Calculated properties

Within r²SCAN+rVV10, CO adsorbed on bare β-Si3N4(0001) (coverage 0.67 per nm², intact) (remark: the surface is metastable, as it has a lower form) is found to have a q_ads (Bader, net) of -0.44 e and an adsorption-induced change in vacuum level, ΔE_vac of -0.07 eV.
TiF/Al3Ti(110) (Al-terminated) was studied in rev-vdW-DF2, where its total net Bader charge summed over the adsorbate atoms equals 0.50 e, its work function change upon adsorption at one adsorbate per 1.4 nm² equals 0.40 eV and its highest harmonic vibrational frequency of the adsorbate equals 677 cm⁻¹.
TaCl5 on the clean bixbyite Y2O3(111) surface (adsorbed as the whole molecule, 0.52 per square nanometre) was studied in r²SCAN+rVV10, where its q_ads (Bader, net) equals -0.43 e and its adsorption-induced change in vacuum level, ΔE_vac equals 0.66 eV.
flake-C13 adsorbed on Ru(0001) (flake-C13: three fused rings of six bare carbon atoms, around one that they share) was studied in rev-vdW-DF2, where its total net Bader charge summed over the adsorbate atoms equals -2.34 e, its work function change upon adsorption at one adsorbate per 1.59 nm² equals -0.01 eV and its highest harmonic vibrational frequency of the adsorbate equals 1281 cm⁻¹.
Within r²SCAN+rVV10, NF3 on the bare platinum (111) surface (adsorbed as the whole molecule, 0.94 per square nanometre) (remark: at best metastable, as a reacted form is lower in r2SCAN+rVV10) is found to have a q_ads (Bader, net) of 0.00 e and a change in work function on adsorption (ΔΦ) of -0.36 eV.
PhSH adsorbed on Si(100)-(2×1), with one OH and one H on each dimer, and every OH on the same side of the row (adsorbed as the whole molecule, 0.85 per square nanometre) was studied in r²SCAN+rVV10, where its q_ads (Bader, net) equals 0.05 e and its adsorption-induced change in vacuum level, ΔE_vac equals -0.04 eV.
SiH3SiH2SiH2 adsorbed on the Si-terminated CoSi2(111) surface precovered with 16.1 Si atoms/nm² (slab area 1.12 × 10⁻¹⁴ cm² per cell) was studied in rev-vdW-DF2, where its total net Bader charge summed over the adsorbate atoms equals 0.11 e, its ΔΦ_ads equals -0.25 eV and its highest harmonic vibrational frequency of the adsorbate equals 2148 cm⁻¹.
Within rev-vdW-DF2, cyclo[CCCH2CH2CH(O)CHCH2CH2] adsorbed on Ir(211) is found to have a total net Bader charge summed over the adsorbate atoms of -0.71 e, a work function change upon adsorption at one adsorbate per 1.09 nm² of -0.98 eV and a highest harmonic vibrational frequency of the adsorbate of 2989 cm⁻¹.
Within r²SCAN+rVV10, Cl2 adsorbed on silanol-terminated α-quartz SiO2(0001), 9.7 geminal Si–OH nm⁻² (adsorbed as the whole molecule, 0.70 per square nanometre) is found to have a q_ads (Bader, net) of -0.01 e and an adsorption-induced change in vacuum level, ΔE_vac of -0.02 eV.
Within r²SCAN+rVV10, HF/hydroxylated m-HfO2(001), bridging OH density 7.6 nm⁻² (adsorbed as the whole molecule, 0.95 per square nanometre) (remark: at best metastable, as a reacted form is lower in r2SCAN+rVV10) is found to have a q_ads (Bader, net) of -0.06 e and an adsorption-induced change in vacuum level, ΔE_vac of -0.05 eV.
Within r²SCAN+rVV10, WF6 on an a-Al2O3 surface with an OH density of 7.2 nm⁻² (adsorbed as the whole molecule, 0.90 per square nanometre) (remark: one small patch, and a learned potential made the glass; the surface is metastable, as it has a lower form; a bond of the surface opens) is found to have a q_ads (Bader, net) of -0.25 e and an adsorption-induced change in vacuum level, ΔE_vac of 0.44 eV.
Within rev-vdW-DF2, SiI2CH2CHCH2* on Ni/Si-terminated NiSi(111) is found to have a total net Bader charge summed over the adsorbate atoms of -1.09 e, a work function change upon adsorption at one adsorbate per 1.16 nm² of -0.47 eV and a highest harmonic vibrational frequency of the adsorbate of 2982 cm⁻¹.
Within rev-vdW-DF2, CH3CH2C(O)CHCHCHCH adsorbed on the Co(0001) surface is found to have a total net Bader charge summed over the adsorbate atoms of -1.18 e, a work function change upon adsorption at one adsorbate per 0.85 nm² of -1.16 eV and a highest harmonic vibrational frequency of the adsorbate of 3013 cm⁻¹.
MoCl5 on NH-precovered Mo(110) (5.3 NH/nm²) (slab area 1.12 × 10⁻¹⁴ cm² per cell) was studied in rev-vdW-DF2 (remark: the layer rearranges into a higher form than its reference, and a lower one may exist; an adsorbed state may be short-lived; it may split as it lands), where its total net Bader charge summed over the adsorbate atoms equals -1.87 e, its ΔΦ_ads equals 1.32 eV and its highest harmonic vibrational frequency of the adsorbate equals 325 cm⁻¹.
Hf(OMe)4 adsorbed on 4H-SiC(0001), with one OH on each top Si atom (adsorbed as the whole molecule, 1.02 per square nanometre) was studied in r²SCAN+rVV10 (remark: an idealized termination), where its q_ads (Bader, net) equals 0.06 e and its adsorption-induced change in vacuum level, ΔE_vac equals 0.12 eV.
Within r²SCAN+rVV10, WF6 on the 2×1 reconstructed Ge(100) surface terminated by one H per dimer atom (adsorbed as the whole molecule, 0.78 per square nanometre) (remark: the gap nearly closes, so it's sensitive to the cell and method) is found to have a q_ads (Bader, net) of -0.15 e and an adsorption-induced change in vacuum level, ΔE_vac of 0.22 eV.